Calculated properties

rutile TiO2 (P42/mnm), Mn on Ti's site, net spin 4 μB at charge -1 and 5 μB at charge -2 | DFT (r2SCAN) (remark: depends on the cell's size; such energies were too low in their lab check) | vertical photoionization energy for electron emission from charge state -2: 1.25 eV
wurtzite GaN (P63mc), Li on Ga's site next to Zn on Ga's site, net spin 1 μB at charge 0 and 2 μB at charge -1, in a metastable form at charge -1 | DD-r2SCAN (remark: such values missed their lab check) | vertical photoionization energy for electron emission from charge state -1: 1.69 eV | vertical photoluminescence energy for hole capture at charge -1: 2.00 eV
diamond cubic Si (Fd-3m), C on Si's site next to interstitial Cl, net spin 1 μB at charge 0 and 0 μB at charge -1, in a metastable form at charge 0 | HISS (remark: it has rearranged away from the named sites; such values missed their lab check) | vertical photoionization energy for electron emission from charge state -1: 0.33 eV | vertical photoluminescence energy for hole capture at charge -1: 1.09 eV
monoclinic HfO2 (P21/c), vacancy of Hf next to a vacancy of O, on the O site with 3 Hf neighbours at a mean 2.08 Å, net spin 2 μB at charge +2 and 1 μB at charge +1 | hybrid DFT (HSE06) (remark: the host also self-traps holes; such energies were too low in their lab check) | E_opt (vertical), hole photoionization to the valence band from charge +2: 2.17 eV
rutile GeO2 (P42/mnm), cobalt replacing germanium, net spin 2 μB at charge -1 and 3 μB at charge -2, in a metastable form at charge -1 | DFT (r2SCAN) (remark: a lower electronic state was found; such energies were too low in their lab check) | vertical photoionization energy for electron emission from charge state -2: 1.15 eV | vertical photoluminescence energy for hole capture at charge -2: 1.35 eV
monoclinic ZnGaInO4 (P2/m), zinc monovacancy neighboring nitrogen replacing oxygen, with its cations ordered, on the O site with 2 Ga + 2 Zn neighbours at a mean 1.99 Å, net spin 2 μB at charge +1 and 1 μB at charge 0 | DFT (r2SCAN) (remark: one charge is never the lowest (negative U); such energies were too low in their lab check) | vertical photoionization energy for electron emission from charge state 0: 1.58 eV | vertical photoluminescence energy for hole capture at charge 0: 0.21 eV
zinc-blende GaAs (F-43m), Zn on Ga's site next to a vacancy of As, net spin 1 μB at charge -1 and 0 μB at charge -2 | DD-r2SCAN (remark: one charge is never the lowest (negative U); such values missed their lab check) | vertical photoionization energy for electron emission from charge state -2: 0.68 eV | vertical photoluminescence energy for hole capture at charge -2: 0.67 eV
tetragonal ZrSiO4 (I41/amd), fluorine replacing oxygen, net spin 1 μB at charge 0 and 0 μB at charge -1, in a metastable form at charge 0 | HISS (remark: one charge is never the lowest (negative U); such values missed their lab check) | vertical photoionization energy for electron emission from charge state -1: 3.94 eV | vertical photoluminescence energy for hole capture at charge -1: 3.47 eV | E_opt (vertical), hole photoionization to the valence band from charge 0: 7.38 eV
bixbyite In2O3, nitrogen replacing oxygen, net spin 1 μB at charge 0 and 0 μB at charge -1 | DD-r2SCAN (remark: such values missed their lab check) | vertical photoionization energy for electron emission from charge state -1: 2.00 eV